Calculated properties

Formula	Case	Method	Remark	Ionization energy (IE) on the side with the higher vacuum energy [eV]	Ionization energy of the surface with the lower vacuum level [eV]	E_EA on the high-vacuum-level side of the film [eV]	Electron affinity of the surface with the lower vacuum level [eV]	Theoretical E_gap (counting any surface states) [eV]
free-standing (100) slab of antipolar orthorhombic (Pbca) HfO₂ with 5 cation layers	indexed on a 10.0 × 5.2 × 5.0 Å cell, bare	one-shot HSE06 on r²SCAN+rVV10 orbitals and geometries	not checked against measurements; the k-mesh can miss a band edge	8.19	7.95	2.70	2.45	5.50